First-principles data

- AgGe2Te4 [P-42m]: r2SCAN+rVV10 reflectance at a wavelength of 450 nm 31 %, reflectance at a wavelength of 550 nm 34 %, reflectance at a wavelength of 633 nm 34 %, reflectance at a wavelength of 650 nm 33 %
- Ti₂HfC₃ [P3̄m1]: r2SCAN reflectance at a wavelength of 450 nm 42 %, reflectance at a wavelength of 550 nm 44 %, reflectance at a wavelength of 633 nm 46 %, reflectance at a wavelength of 650 nm 46 %
- CuTiSiAs [P4/nmm]: r2SCAN reflectance at a wavelength of 450 nm 47 %, reflectance at a wavelength of 550 nm 48 %, reflectance at a wavelength of 633 nm 49 %, reflectance at a wavelength of 650 nm 49 %
- AuTiB [Cmcm]: r2SCAN reflectance at a wavelength of 450 nm 47 %, reflectance at a wavelength of 550 nm 50 %, reflectance at a wavelength of 633 nm 51 %, reflectance at a wavelength of 650 nm 51 %
- ScPS [P4/nmm]: r2SCAN reflectance at a wavelength of 450 nm 43 %, reflectance at a wavelength of 550 nm 44 %, reflectance at a wavelength of 633 nm 44 %, reflectance at a wavelength of 650 nm 41 %
- Cu₂Sr₂Si [C2/c]: r2SCAN reflectance at a wavelength of 450 nm 50 %, reflectance at a wavelength of 550 nm 53 %, reflectance at a wavelength of 633 nm 57 %, reflectance at a wavelength of 650 nm 56 %
- Sr2PdAg3 [Pmm2]: r2SCAN reflectance at a wavelength of 450 nm 47 %, reflectance at a wavelength of 550 nm 57 %, reflectance at a wavelength of 633 nm 58 %, reflectance at a wavelength of 650 nm 57 %
- Pd₂Sc₃Si₄ [C2/m]: r2SCAN reflectance at a wavelength of 450 nm 46 %, reflectance at a wavelength of 550 nm 51 %, reflectance at a wavelength of 633 nm 52 %, reflectance at a wavelength of 650 nm 52 %
- ZrTi3Pd12 [P4/mmm]: r2SCAN reflectance at a wavelength of 450 nm 57 %, reflectance at a wavelength of 550 nm 68 %, reflectance at a wavelength of 633 nm 66 %, reflectance at a wavelength of 650 nm 65 %
- Al₃AuHf₄ [Pmm2]: r2SCAN reflectance at a wavelength of 450 nm 45 %, reflectance at a wavelength of 550 nm 45 %, reflectance at a wavelength of 633 nm 49 %, reflectance at a wavelength of 650 nm 49 %
- ScZrGa2 [Amm2]: r2SCAN reflectance at a wavelength of 450 nm 39 %, reflectance at a wavelength of 550 nm 47 %, reflectance at a wavelength of 633 nm 48 %, reflectance at a wavelength of 650 nm 48 %
- Al₃GaPd₄La₂ [P4̄m2]: r2SCAN reflectance at a wavelength of 450 nm 49 %, reflectance at a wavelength of 550 nm 60 %, reflectance at a wavelength of 633 nm 66 %, reflectance at a wavelength of 650 nm 67 %
- Pd8InTe2 [C2/m]: r2SCAN reflectance at a wavelength of 450 nm 56 %, reflectance at a wavelength of 550 nm 61 %, reflectance at a wavelength of 633 nm 63 %, reflectance at a wavelength of 650 nm 63 %
- Y5HfP6 [C2/m]: r2SCAN reflectance at a wavelength of 450 nm 37 %, reflectance at a wavelength of 550 nm 37 %, reflectance at a wavelength of 633 nm 37 %, reflectance at a wavelength of 650 nm 36 %
- Y2Ni2SiC [Immm]: r2SCAN reflectance at a wavelength of 450 nm 44 %, reflectance at a wavelength of 550 nm 45 %, reflectance at a wavelength of 633 nm 41 %, reflectance at a wavelength of 650 nm 41 %
- CdIn5Ga4 [P4/mmm]: r2SCAN reflectance at a wavelength of 450 nm 91 %, reflectance at a wavelength of 550 nm 91 %, reflectance at a wavelength of 633 nm 90 %, reflectance at a wavelength of 650 nm 90 %
- PdNiSc [C2/m]: r2SCAN reflectance at a wavelength of 450 nm 53 %, reflectance at a wavelength of 550 nm 54 %, reflectance at a wavelength of 633 nm 56 %, reflectance at a wavelength of 650 nm 57 %
- ZnCu₇Ca₂ [P4̄m2]: r2SCAN reflectance at a wavelength of 450 nm 59 %, reflectance at a wavelength of 550 nm 70 %, reflectance at a wavelength of 633 nm 79 %, reflectance at a wavelength of 650 nm 80 %
- TiZrSc [P3̄m1]: r2SCAN reflectance at a wavelength of 450 nm 57 %, reflectance at a wavelength of 550 nm 59 %, reflectance at a wavelength of 633 nm 60 %, reflectance at a wavelength of 650 nm 60 %
- Zr₆CN₂ [P3̄1m]: r2SCAN reflectance at a wavelength of 450 nm 40 %, reflectance at a wavelength of 550 nm 44 %, reflectance at a wavelength of 633 nm 48 %, reflectance at a wavelength of 650 nm 48 %
- In₆Pd₆Sr [Immm]: r2SCAN reflectance at a wavelength of 450 nm 54 %, reflectance at a wavelength of 550 nm 63 %, reflectance at a wavelength of 633 nm 63 %, reflectance at a wavelength of 650 nm 63 %
- BiRh2O5 [Pnma]: r2SCAN reflectance at a wavelength of 450 nm 29 %, reflectance at a wavelength of 550 nm 29 %, reflectance at a wavelength of 633 nm 24 %, reflectance at a wavelength of 650 nm 23 %
- In₄Ni₈Ca₃ [P6₃mc]: r2SCAN reflectance at a wavelength of 450 nm 55 %, reflectance at a wavelength of 550 nm 60 %, reflectance at a wavelength of 633 nm 62 %, reflectance at a wavelength of 650 nm 63 %
- Ga₂Pd₇Y [I4/mmm]: r2SCAN reflectance at a wavelength of 450 nm 53 %, reflectance at a wavelength of 550 nm 60 %, reflectance at a wavelength of 633 nm 59 %, reflectance at a wavelength of 650 nm 59 %